Formula; Space group; System; Theory; Result
Lu2Zr2O7; C2/m; holes; r²SCAN with spin–orbit coupling; "peak τ-scaled power factor σS²/τ at 300 K 8.6 ×10¹⁰ W/(m K² s); peak τ-scaled power factor σS²/τ at 600 K 12 ×10¹⁰ W/(m K² s); peak τ-scaled power factor σS²/τ at 900 K 12 ×10¹⁰ W/(m K² s)"
monoclinic Zn2InO2(PO4); C2/c; valence-band holes; HSE06 with spin–orbit coupling; "peak τ-scaled power factor σS²/τ at 300 K 17 ×10¹⁰ W/(m K² s); peak τ-scaled power factor σS²/τ at 600 K 27 ×10¹⁰ W/(m K² s); peak τ-scaled power factor σS²/τ at 900 K 30 ×10¹⁰ W/(m K² s)"
trigonal YCu3S3; P-31m; valence-band holes; r²SCAN with spin–orbit coupling; maximum S²σ/τ at 300 K for abs(S) ≥ 100 μV/K 7.9 ×10¹⁰ W/(m K² s)
orthorhombic lithium gallium disulfide; -; free carriers (electrons); r²SCAN with spin–orbit coupling; "peak τ-scaled power factor σS²/τ at 300 K 21 ×10¹⁰ W/(m K² s); peak τ-scaled power factor σS²/τ at 600 K 39 ×10¹⁰ W/(m K² s); peak τ-scaled power factor σS²/τ at 900 K 54 ×10¹⁰ W/(m K² s)"